Simulation summary

| formula | case | functional | remark | result |
|---|---|---|---|---|
| amorphous oxide of In and Ga in the atomic ratio 1:5 | O atom (bonded to 3 Ga; 3.27 Å from the defect) at an O vacancy holding one H (charge +1; as H on metal; the missing O was bonded to 1 In and 2 Ga; nearest metals Ga at 1.7 Å, Ga at 1.8 Å, In at 2.6 Å, Ga at 3.3 Å and In at 3.7 Å) | DFT-r2SCAN | such values missed their lab check; a learned potential made the glass | ¹⁷O QCC (C_Q) 5.53 MHz; asymmetry parameter of the nuclear quadrupole interaction 0.18 |
| amorphous oxide of In and Ga in the atomic ratio 2:1 | O atom (bonded to 3 In and 1 Ga; 3.57 Å from the defect) at an O vacancy (charge 0; the missing O was bonded to 4 In; nearest metals In at 1.8 Å, In at 1.9 Å, In at 2.4 Å, In at 2.5 Å and Ga at 3.5 Å) | LAK on r2SCAN geometries | such values missed their lab check; a learned potential made the glass | ¹⁷O QCC (C_Q) 1.72 MHz |